{"formula": "Pd3As5Br21", "sg": "P-1", "xc": "r2SCAN+rVV10", "theoretical minimum direct band gap [eV]": 1.31}
{"formula": "strontium hexafluorophosphate", "sg": "P-4m2", "xc": "DFT-HSE06", "theoretical minimum direct band gap [eV]": 10.23}
{"formula": "rubidium orthovanadate", "sg": "Pmn21", "xc": "DFT-HSE06", "theoretical minimum direct band gap [eV]": 4.78}
{"formula": "magnesium ditelluride", "sg": "P21/c", "xc": "DFT-HSE06", "theoretical minimum direct band gap [eV]": 1.92}